First-principles data

B3LYP-D4/C-PCM predicts that the transition state in the aqueous oxidation of the Ge-Sn bond of GeH3-SnH3 (a cluster model of GeSn) by peracetic acid (3 further explicit waters, etchant at 1 mol/L, one-step oxidation; at this point: Ge-O forms, Sn-O forms, Ge-Sn breaks and O-O breaks) has a distance between the central Ge and the leaving Sn of 2.769 Å, a modulus of the imaginary frequency ω_i of 532 1/cm, a d(Ge–O) of the forming bond of 2.466 Å and an angle between the forming bond and the leaving-group bond of 57 °.